r²SCAN run on La2SSe2 in P-6m2, (11-20) surface, 4.6 Å thin film finished: electron affinity = 3.32 eV